With HSE06@PBE, we obtain for ordered In0.5Ga0.5P0.5As0.5 (Pm) ((100) plane strained biaxially by -3%) a calculated direct gap E_g,dir of 1.074 eV.
With r²SCAN, we obtain for PbCdTe2 (C2/m) (-1.5% biaxial strain in the (001) plane) (remark: doubtful: the gap is so narrow that the bands may be crossed or inverted) a calculated direct gap E_g,dir of 0.633 eV.
With PBE, we obtain for HfSi2N4 (R3m) a calculated direct gap E_g,dir of 2.346 eV.
Calculations on Sr2InNbO6 (Fm-3m) (cell parameters taken from Sr2InVO6) with PBE0 yield a calculated direct gap E_g,dir of 6.383 eV.
With PBE+D3(BJ), we obtain for ordered ZnS0.5Se0.25Te0.25 (P3m1) (uniaxial strain ε = +4.5% along [0001]) (remark: doubtful: the gap is so narrow that the bands may be crossed or inverted) a calculated direct gap E_g,dir of 0.029 eV.
Calculations on LuSbPNF2 (Pm) ((010) plane strained biaxially by +2.4%) with PBE+D4 (remark: doubtful: the gap is so narrow that the bands may be crossed or inverted) yield a calculated direct gap E_g,dir of 0.144 eV.
Calculations on TiSiO4 (titanium orthosilicate) (Cmmm) (uniaxial strain ε = +1.6% along [100]) with PBE yield a calculated direct gap E_g,dir of 1.099 eV.
Calculations on double perovskite Ba2YBiO6 (Fm-3m) with r²SCAN yield a calculated direct gap E_g,dir of 2.775 eV.